First-principles data

ordered Mg$_{0.25}$Zn$_{0.75}$Se [Pmn2$_1$]; an optimally tuned hybrid (PBE-based); tuned short-range exact-exchange admixture: 36.4 %; position variance ⟨r²⟩ − ⟨r⟩² of the tuning Wannier function: 2.56 Å²
K2Se3 [Cmc21]; HSE; calculated smallest direct gap: 1.62 eV
Li7TmPt2 [P6/mmm]; r²SCAN (remark: 4f moments left out); net magnetic moment μ: 0.00 Bohr magnetons per atom
K$_3$PO$_4$ (potassium orthophosphate) [Pmn2$_1$]; GGA-PBE; volume per atom: 19.4 A^3/atom
Be$_7$I$_{10}$Se$_2$ [C222]; HSE; calculated energy band gap: 4.16 eV
Gd$_2$PdP$_2$ (gadolinium palladium phosphide) [P6$_3$/mmc]; r²SCAN; volume per atom: 21.1 A^3/atom
Ac$_2$Rb$_2$S$_3$Se [P3m1]; G0W0 with the Bethe-Salpeter equation (from r2SCAN) (remark: estimated for the indirect exciton, with the direct one at 3.96 eV); calculated E$_g$^opt (G0W0+BSE): 3.77 eV
Sr3CdBr8 [R-3m]; vdW-DF3-opt2; volume per atom: 34.1 A^3/atom